Simulation summary

revPBE run on Si7C in P-43m finished: theoretical band gap = 0.0 eV
HSE06@PBE run on MgCdSSe in R3m, +2.4% uniaxial strain along [0001], other dimensions held finished: theoretical band gap = 2.5 eV